Relaxed structures from a DFT study of hexafluoroacetylacetone (enol) adsorbed on hydroxylated wurtzite ZnO(0001), with 5.6 bridging OH per nm²

They can include metastable forms and reference structures, such as a clean host or a free molecule. Learned potentials proposed many of the starting structures, and made any amorphous part.

A slab (C5F6H14O56Zn48), relaxed in r2SCAN+rVV10 with the first 54 atoms held:
129
Lattice="11.174 0 0 -5.587 9.677 0 0 0 33" pbc="T T F"
H 0.863 1.576 5
H 6.45 1.576 5
H 0.863 4.802 5
H 6.45 4.801 5
H 0.863 8.027 5
H 6.45 8.027 5
O 0.86 1.577 5.964
O 6.447 1.577 5.964
O 3.672 3.197 5.997
O 9.259 3.197 5.997
O 0.86 4.803 5.964
O 6.447 4.803 5.964
O -1.915 6.423 5.997
O 3.672 6.423 5.997
O 0.86 8.028 5.964
O 6.447 8.029 5.964
O -1.915 9.648 5.997
O 3.672 9.649 5.997
Zn 4.475 1.585 6.592
Zn 10.062 1.585 6.592
Zn 1.898 3.19 6.626
Zn 7.486 3.19 6.626
Zn -1.112 4.81 6.592
Zn 4.475 4.81 6.592
Zn -3.688 6.416 6.626
Zn 1.899 6.416 6.626
Zn -1.112 8.036 6.592
Zn 4.475 8.036 6.592
Zn -3.688 9.642 6.626
Zn 1.898 9.642 6.626
O 4.606 1.587 8.586
O 10.193 1.587 8.586
O 1.752 3.179 8.559
O 7.339 3.179 8.559
O -0.981 4.812 8.586
O 4.606 4.812 8.586
O 1.752 6.405 8.559
O 7.339 6.405 8.559
O -0.981 8.038 8.586
O 4.606 8.038 8.586
O -3.836 9.63 8.559
O 1.752 9.63 8.559
Zn 3.638 3.2 9.166
Zn 9.225 3.2 9.166
Zn -1.949 6.425 9.166
Zn 3.638 6.425 9.166
Zn -1.949 9.651 9.166
Zn 3.638 9.651 9.166
Zn 0.864 1.565 9.272
Zn 6.451 1.565 9.272
Zn 0.864 4.791 9.272
Zn 6.451 4.79 9.272
Zn 0.864 8.016 9.272
Zn 6.451 8.016 9.272
O 3.599 3.187 11.148
O -1.976 6.419 11.14
O 3.619 6.436 11.126
O -1.985 9.631 11.121
O 3.623 9.669 11.137
O 6.419 1.532 11.202
O 0.887 1.618 11.233
O 9.21 3.192 11.184
O 0.889 4.832 11.247
O 6.441 4.777 11.219
O 0.86 8.028 11.21
O 6.484 7.962 11.198
Zn -1.009 4.847 11.748
Zn 4.534 4.811 11.739
Zn 4.587 8.043 11.712
Zn 4.528 1.558 11.777
Zn 10.182 1.56 11.77
Zn 7.322 3.137 11.821
Zn -1.032 8.038 11.774
Zn -3.819 9.611 11.827
Zn 7.392 6.365 11.934
Zn 1.818 6.468 11.919
Zn 1.786 9.625 11.901
Zn 1.805 3.228 11.957
O 4.656 8.12 13.627
O 4.476 1.517 13.707
O -1.033 4.818 13.733
O 4.496 4.831 13.679
O -1.052 8.054 13.705
O 10.212 1.618 13.781
O 7.329 3.041 13.815
O -3.926 9.581 13.756
O 1.827 9.641 13.845
O 7.395 6.204 13.91
O 1.892 6.564 13.892
Zn 9.199 3.21 13.978
O 1.787 3.321 13.992
Zn 3.689 9.65 14.333
Zn 0.904 1.591 14.43
Zn 6.314 4.646 14.419
Zn 0.813 5.008 14.442
Zn 3.789 6.519 14.357
Zn -2.071 9.574 14.379
Zn 3.73 3.169 14.457
Zn 6.452 7.882 14.512
Zn 6.266 1.478 14.582
Zn -1.884 6.486 14.572
Zn 0.711 8.116 14.621
O 5.399 3.319 15.703
O -0.104 6.359 15.703
O -2.938 8 15.843
O 5.689 0.029 15.926
O 5.059 6.984 15.879
O 3.159 1.185 16.104
O 0.876 1.163 16.341
O 4.187 9.451 16.305
H 4.484 8.5 16.353
H 10.602 0.298 16.483
H 4.012 0.875 16.489
H 5.312 6.391 16.593
H 5.327 3.373 16.66
H -0.164 6.318 16.662
H 0.581 9.673 16.761
C 2.027 0.998 17.024
C -3.163 8.198 17.127
F 7.52 5.882 17.316
F 2.108 3.36 17.365
C -3.438 9.36 17.75
C 2.193 2.18 18.012
C -3.067 6.93 17.956
F -1.776 6.56 18.151
F 3.397 2.157 18.627
H -3.637 9.351 18.813
F 1.253 2.169 18.962
F -3.632 7.018 19.163

A slab (C5F6H14O56Zn48), relaxed in r2SCAN+rVV10 with the first 54 atoms held:
129
Lattice="11.174 0 0 -5.587 9.677 0 0 0 33" pbc="T T F"
H 0.863 1.576 5
H 6.45 1.576 5
H 0.863 4.802 5
H 6.45 4.801 5
H 0.863 8.027 5
H 6.45 8.027 5
O 0.86 1.577 5.964
O 6.447 1.577 5.964
O 3.672 3.197 5.997
O 9.259 3.197 5.997
O 0.86 4.803 5.964
O 6.447 4.803 5.964
O -1.915 6.423 5.997
O 3.672 6.423 5.997
O 0.86 8.028 5.964
O 6.447 8.029 5.964
O -1.915 9.648 5.997
O 3.672 9.649 5.997
Zn 4.475 1.585 6.592
Zn 10.062 1.585 6.592
Zn 1.898 3.19 6.626
Zn 7.486 3.19 6.626
Zn -1.112 4.81 6.592
Zn 4.475 4.81 6.592
Zn -3.688 6.416 6.626
Zn 1.899 6.416 6.626
Zn -1.112 8.036 6.592
Zn 4.475 8.036 6.592
Zn -3.688 9.642 6.626
Zn 1.898 9.642 6.626
O 4.606 1.587 8.586
O 10.193 1.587 8.586
O 1.752 3.179 8.559
O 7.339 3.179 8.559
O -0.981 4.812 8.586
O 4.606 4.812 8.586
O 1.752 6.405 8.559
O 7.339 6.405 8.559
O -0.981 8.038 8.586
O 4.606 8.038 8.586
O -3.836 9.63 8.559
O 1.752 9.63 8.559
Zn 3.638 3.2 9.166
Zn 9.225 3.2 9.166
Zn -1.949 6.425 9.166
Zn 3.638 6.425 9.166
Zn -1.949 9.651 9.166
Zn 3.638 9.651 9.166
Zn 0.864 1.565 9.272
Zn 6.451 1.565 9.272
Zn 0.864 4.791 9.272
Zn 6.451 4.79 9.272
Zn 0.864 8.016 9.272
Zn 6.451 8.016 9.272
O 9.209 3.168 11.126
O -1.986 6.395 11.132
O 3.641 6.432 11.136
O -1.973 9.619 11.131
O 6.429 1.521 11.192
O 3.614 3.223 11.159
O 0.899 4.79 11.214
O 6.457 4.797 11.21
O 6.484 8.026 11.232
O 0.817 8.052 11.211
O 3.611 9.665 11.162
O 0.867 1.607 11.259
Zn 4.542 1.571 11.722
Zn -1.017 4.794 11.697
Zn 4.577 8.054 11.73
Zn 10.141 1.588 11.817
Zn 7.352 3.142 11.796
Zn 4.582 4.822 11.794
Zn 1.782 6.455 11.796
Zn -1.067 8 11.815
Zn 7.385 6.386 11.924
Zn 1.774 9.626 11.936
Zn -3.776 9.659 11.878
Zn 1.813 3.208 11.959
O 4.461 1.571 13.646
O -0.947 4.711 13.622
O 7.329 3.002 13.713
O 1.789 6.534 13.736
O 4.622 8.075 13.69
O 10.138 1.627 13.819
O 4.631 4.899 13.76
O -1.189 7.908 13.756
O 1.812 0.023 13.868
O 7.343 6.358 13.905
O 1.778 9.591 13.904
O 1.837 3.27 14.016
Zn 3.656 6.48 14.247
Zn 9.15 3.247 14.312
Zn 6.455 8.024 14.315
Zn 3.823 3.239 14.388
Zn 0.832 4.952 14.369
Zn -1.882 9.632 14.447
Zn 3.65 9.647 14.404
Zn 6.258 1.504 14.544
Zn 0.808 1.617 14.47
Zn -1.888 6.213 14.528
Zn 6.527 4.623 14.567
Zn 0.643 8.026 14.568
O 5.513 3.171 15.665
O 8.451 4.625 15.685
O 0.058 6.313 15.73
O -0.236 9.612 15.69
O 3.369 6.756 16.265
O 4.171 9.23 16.274
H 3.657 7.708 16.443
O -4.792 8.492 16.356
H 2.426 6.694 16.466
H 5.142 0.015 16.625
C 0.327 1.207 16.607
H 5.388 3.172 16.618
H 8.489 4.533 16.641
H -3.922 8.918 16.563
H -0.075 6.182 16.673
O 2.66 0.713 16.798
C 5.371 9.478 16.807
C 1.671 1.49 16.882
H -0.395 1.972 16.871
F 3.103 3.427 16.886
F 0.986 3.804 17.099
C 1.963 2.914 17.392
C 5.263 9.213 18.341
F 4.778 7.989 18.589
F 2.097 2.893 18.722
F 10.024 0.426 18.915
F -4.72 9.31 18.96

A slab (C5F6H14O56Zn48), relaxed in r2SCAN+rVV10 with the first 54 atoms held:
129
Lattice="11.174 0 0 -5.587 9.677 0 0 0 33" pbc="T T F"
H 0.863 1.576 5
H 6.45 1.576 5
H 0.863 4.802 5
H 6.45 4.801 5
H 0.863 8.027 5
H 6.45 8.027 5
O 0.86 1.577 5.964
O 6.447 1.577 5.964
O 3.672 3.197 5.997
O 9.259 3.197 5.997
O 0.86 4.803 5.964
O 6.447 4.803 5.964
O -1.915 6.423 5.997
O 3.672 6.423 5.997
O 0.86 8.028 5.964
O 6.447 8.029 5.964
O -1.915 9.648 5.997
O 3.672 9.649 5.997
Zn 4.475 1.585 6.592
Zn 10.062 1.585 6.592
Zn 1.898 3.19 6.626
Zn 7.486 3.19 6.626
Zn -1.112 4.81 6.592
Zn 4.475 4.81 6.592
Zn -3.688 6.416 6.626
Zn 1.899 6.416 6.626
Zn -1.112 8.036 6.592
Zn 4.475 8.036 6.592
Zn -3.688 9.642 6.626
Zn 1.898 9.642 6.626
O 4.606 1.587 8.586
O 10.193 1.587 8.586
O 1.752 3.179 8.559
O 7.339 3.179 8.559
O -0.981 4.812 8.586
O 4.606 4.812 8.586
O 1.752 6.405 8.559
O 7.339 6.405 8.559
O -0.981 8.038 8.586
O 4.606 8.038 8.586
O -3.836 9.63 8.559
O 1.752 9.63 8.559
Zn 3.638 3.2 9.166
Zn 9.225 3.2 9.166
Zn -1.949 6.425 9.166
Zn 3.638 6.425 9.166
Zn -1.949 9.651 9.166
Zn 3.638 9.651 9.166
Zn 0.864 1.565 9.272
Zn 6.451 1.565 9.272
Zn 0.864 4.791 9.272
Zn 6.451 4.79 9.272
Zn 0.864 8.016 9.272
Zn 6.451 8.016 9.272
O 3.593 3.155 11.149
O 9.162 3.201 11.125
O 3.607 6.384 11.129
O -1.961 6.456 11.131
O 3.601 9.624 11.118
O -1.985 9.652 11.145
O 0.849 1.59 11.206
O 0.878 4.799 11.217
O 6.481 4.83 11.238
O 0.889 8.001 11.233
O 6.461 8.035 11.206
O 6.466 1.581 11.255
Zn 10.121 1.579 11.695
Zn -1.033 4.813 11.686
Zn 4.562 4.772 11.698
Zn 4.559 8.011 11.7
Zn 4.56 1.562 11.788
Zn -1.011 8.059 11.764
Zn 1.757 3.181 11.926
Zn 7.37 3.21 11.938
Zn 1.804 6.385 11.938
Zn 7.406 6.463 11.907
Zn 1.8 9.618 11.905
Zn -3.827 9.659 11.895
O 10.018 1.567 13.611
O 4.586 4.678 13.642
O -1.09 4.816 13.604
O 4.543 7.956 13.62
O -0.976 8.128 13.715
O 1.703 0.022 13.846
O 4.585 1.537 13.763
O 1.717 3.171 13.907
O 1.87 6.324 13.935
O -3.709 6.544 13.9
O 1.83 9.572 13.898
O 7.344 3.274 13.979
Zn 3.604 3.143 14.297
Zn 9.282 3.206 14.345
Zn 3.776 6.327 14.337
Zn 3.731 9.58 14.344
Zn 6.458 1.53 14.43
Zn 6.38 4.964 14.394
Zn -1.814 6.469 14.353
Zn -2.021 9.655 14.358
Zn 0.835 7.921 14.503
Zn 0.603 1.566 14.573
Zn 0.651 4.757 14.583
Zn 6.292 8.082 14.588
O -0.338 3.142 15.691
O -0.254 6.313 15.668
O 5.392 6.298 15.653
O 5.29 9.59 15.665
O 4.07 3.183 16.297
H -0.601 8.72 16.302
O -2.201 9.161 16.317
O 6.111 1.614 16.353
H 4.871 2.554 16.413
O 0.365 8.934 16.383
H -0.46 3.08 16.642
H 5.298 6.146 16.598
H -0.303 6.359 16.627
H 5.181 9.581 16.619
H 3.387 2.839 16.883
C 5.977 0.498 17.13
F 8.341 0.25 17.219
C 3.553 0.14 17.448
F 1.621 1.486 17.49
C 7.24 0.364 18.002
C 4.721 0.576 17.963
C 2.26 0.463 18.158
F -4.188 9.112 18.171
F 7.412 1.445 18.776
F 1.625 8.968 18.803
H 4.754 1.098 18.908
F 2.414 0.884 19.418

A slab (C5F6H14O56Zn48), relaxed in r2SCAN+rVV10 with the first 54 atoms held:
129
Lattice="11.174 0 0 -5.587 9.677 0 0 0 33" pbc="T T F"
H 0.863 1.576 5
H 6.45 1.576 5
H 0.863 4.802 5
H 6.45 4.801 5
H 0.863 8.027 5
H 6.45 8.027 5
O 0.86 1.577 5.964
O 6.447 1.577 5.964
O 3.672 3.197 5.997
O 9.259 3.197 5.997
O 0.86 4.803 5.964
O 6.447 4.803 5.964
O -1.915 6.423 5.997
O 3.672 6.423 5.997
O 0.86 8.028 5.964
O 6.447 8.029 5.964
O -1.915 9.648 5.997
O 3.672 9.649 5.997
Zn 4.475 1.585 6.592
Zn 10.062 1.585 6.592
Zn 1.898 3.19 6.626
Zn 7.486 3.19 6.626
Zn -1.112 4.81 6.592
Zn 4.475 4.81 6.592
Zn -3.688 6.416 6.626
Zn 1.899 6.416 6.626
Zn -1.112 8.036 6.592
Zn 4.475 8.036 6.592
Zn -3.688 9.642 6.626
Zn 1.898 9.642 6.626
O 4.606 1.587 8.586
O 10.193 1.587 8.586
O 1.752 3.179 8.559
O 7.339 3.179 8.559
O -0.981 4.812 8.586
O 4.606 4.812 8.586
O 1.752 6.405 8.559
O 7.339 6.405 8.559
O -0.981 8.038 8.586
O 4.606 8.038 8.586
O -3.836 9.63 8.559
O 1.752 9.63 8.559
Zn 3.638 3.2 9.166
Zn 9.225 3.2 9.166
Zn -1.949 6.425 9.166
Zn 3.638 6.425 9.166
Zn -1.949 9.651 9.166
Zn 3.638 9.651 9.166
Zn 0.864 1.565 9.272
Zn 6.451 1.565 9.272
Zn 0.864 4.791 9.272
Zn 6.451 4.79 9.272
Zn 0.864 8.016 9.272
Zn 6.451 8.016 9.272
O 3.594 3.191 11.111
O -1.991 6.392 11.145
O 3.582 6.42 11.116
O -2.007 9.642 11.116
O 3.59 9.667 11.137
O 0.874 1.544 11.225
O 6.471 1.576 11.221
O 9.189 3.206 11.166
O 6.459 4.808 11.226
O 6.479 8.001 11.221
O 0.879 8.058 11.219
O 0.878 4.81 11.252
Zn 4.556 1.574 11.676
Zn 10.151 1.583 11.739
Zn 4.547 4.807 11.691
Zn -1.039 8.031 11.673
Zn 4.561 8.036 11.656
Zn -1.025 4.812 11.781
Zn 1.792 3.157 11.887
Zn 7.346 3.194 11.93
Zn 1.785 6.459 11.912
Zn -3.802 9.608 11.941
Zn 7.374 6.402 11.974
Zn 1.784 9.655 11.966
O 4.513 1.578 13.589
O 4.466 4.798 13.61
O -1.065 8.044 13.587
O 4.523 8.021 13.568
O 10.176 1.608 13.696
O -0.974 4.801 13.772
O 1.79 3.115 13.874
O 7.337 3.201 13.929
O 1.776 6.524 13.924
O -3.786 9.557 13.933
O 7.393 6.375 13.972
O 1.802 9.675 13.966
Zn 3.693 3.166 14.348
Zn 9.225 3.195 14.258
Zn 0.918 4.797 14.317
Zn 3.696 6.435 14.314
Zn 3.712 9.626 14.332
Zn -1.886 9.653 14.326
Zn -1.875 6.452 14.395
Zn 0.776 1.468 14.556
Zn 6.236 1.594 14.585
Zn 6.213 4.795 14.587
Zn 6.243 7.973 14.569
Zn 0.643 8.098 14.561
O 5.245 0.039 15.703
O 5.257 3.194 15.692
O 5.252 6.383 15.685
O 5.219 9.485 15.688
O -0.597 6.791 15.943
O -0.986 2.946 16.165
O 1.657 1.889 16.419
O 1.055 4.948 16.361
H 0.356 5.695 16.406
H 5.122 0.176 16.647
H 5.114 3.184 16.642
H 0.607 4.143 16.649
H 5.121 6.36 16.637
H -0.912 7.423 16.596
H 5.077 9.373 16.631
F 7.956 1.34 16.948
C -1.117 2.359 17.264
C 1.213 1.646 17.559
C 8.604 2.224 17.747
F 7.954 3.391 17.652
C -0.094 1.816 18.049
F -3.024 9.445 18.035
C 2.257 1.002 18.49
F 3.395 1.715 18.492
H -0.326 1.466 19.042
F 8.487 1.785 19.005
F 1.852 0.875 19.76

A slab (H12O54Zn48), relaxed in r2SCAN+rVV10 with the first 54 atoms held:
114
Lattice="11.174 0 0 -5.587 9.677 0 0 0 29" pbc="T T F"
H 0.863 1.576 5
H 6.45 1.576 5
H 0.863 4.802 5
H 6.45 4.801 5
H 0.863 8.027 5
H 6.45 8.027 5
O 0.86 1.577 5.964
O 6.447 1.577 5.964
O 3.672 3.197 5.997
O 9.259 3.197 5.997
O 0.86 4.803 5.964
O 6.447 4.803 5.964
O -1.915 6.423 5.997
O 3.672 6.423 5.997
O 0.86 8.028 5.964
O 6.447 8.029 5.964
O -1.915 9.648 5.997
O 3.672 9.649 5.997
Zn 4.475 1.585 6.592
Zn 10.062 1.585 6.592
Zn 1.898 3.19 6.626
Zn 7.486 3.19 6.626
Zn -1.112 4.81 6.592
Zn 4.475 4.81 6.592
Zn -3.688 6.416 6.626
Zn 1.899 6.416 6.626
Zn -1.112 8.036 6.592
Zn 4.475 8.036 6.592
Zn -3.688 9.642 6.626
Zn 1.898 9.642 6.626
O 4.606 1.587 8.586
O 10.193 1.587 8.586
O 1.752 3.179 8.559
O 7.339 3.179 8.559
O -0.981 4.812 8.586
O 4.606 4.812 8.586
O 1.752 6.405 8.559
O 7.339 6.405 8.559
O -0.981 8.038 8.586
O 4.606 8.038 8.586
O -3.836 9.63 8.559
O 1.752 9.63 8.559
Zn 3.638 3.2 9.166
Zn 9.225 3.2 9.166
Zn -1.949 6.425 9.166
Zn 3.638 6.425 9.166
Zn -1.949 9.651 9.166
Zn 3.638 9.651 9.166
Zn 0.864 1.565 9.272
Zn 6.451 1.565 9.272
Zn 0.864 4.791 9.272
Zn 6.451 4.79 9.272
Zn 0.864 8.016 9.272
Zn 6.451 8.016 9.272
O 3.564 3.228 11.15
O -1.978 6.407 11.143
O 3.615 6.45 11.113
O -1.937 9.613 11.115
O 3.609 9.647 11.14
O 6.421 1.607 11.192
O 9.178 3.144 11.188
O 0.89 4.79 11.237
O 6.434 4.846 11.228
O 0.892 8.033 11.196
O 6.486 7.998 11.205
O 0.875 1.571 11.259
Zn 4.521 1.595 11.692
Zn -1.02 4.799 11.675
Zn 4.588 8.03 11.74
Zn 10.161 1.522 11.797
Zn 4.527 4.847 11.767
Zn -0.989 8.006 11.757
Zn 7.286 3.214 11.871
Zn 1.816 6.442 11.901
Zn -3.758 9.596 11.855
Zn 1.756 9.669 11.865
Zn 1.773 3.183 11.983
Zn 7.391 6.422 11.986
O 4.443 1.624 13.611
O -1.02 4.678 13.637
O 4.443 4.913 13.697
O -0.887 7.942 13.686
O 4.663 8.108 13.656
O 7.299 0.143 13.79
O 10.145 1.51 13.844
O 1.829 6.447 13.844
O -3.63 9.539 13.791
O 7.266 3.257 13.879
Zn 9.141 3.116 13.96
O -3.691 6.398 13.97
O 1.709 3.157 14.075
Zn 3.685 3.25 14.345
Zn 3.556 9.542 14.347
Zn -1.761 9.575 14.293
Zn 0.781 4.914 14.399
Zn -1.784 6.361 14.369
Zn 0.866 1.364 14.481
Zn 6.196 1.632 14.54
Zn 3.704 6.601 14.524
Zn 6.228 4.877 14.589
Zn 6.397 8.042 14.637
Zn 0.894 8.11 14.673
O 5.271 3.204 15.706
O -0.247 6.138 15.738
O 2.762 8.194 15.725
O -0.257 9.666 15.699
O 5.44 6.441 15.752
O 0.566 0.009 15.921
H 5.149 0.02 16.642
H 11.04 0.051 16.577
H 5.155 3.161 16.659
H -0.381 5.945 16.669
H 5.396 6.444 16.711
H 2.825 8.257 16.681
